Simulation summary

compound	space group	case	theory	calculated band gap [eV]
Ag1 Cu2 P1 S4	I-42m, tetragonal	-	DFT-HSE06	2.6
Ge3 Ni1 Y2	P6/mmm, hexagonal	-	DFT-PBEsol	0.0
Hf1 La2 Mg1 O6	R-3, rhombohedral	-	evGW0@PBEsol	8.2
Ag3 Ba1 Ga4 Pd1 Sr1	I2_12_12_1, orthorhombic	-	DFT-HSE06	0.0
Bi1 Co2 Ga1 Nb2	I-42d, tetragonal	-	DFT-r2SCAN	1.1
C5H7N11O6	P-1, triclinic	pressure: 2 GPa	HSE06+D3(BJ)	3.0
Sn3 Te1	P4/mmm, tetragonal	-	PBEsol+D3(BJ)	0.0
Ga2 Mg3 Pd4	P-3m1, trigonal	-1.2% equibiaxial strain in (0001)	DFT-HSE06	0.0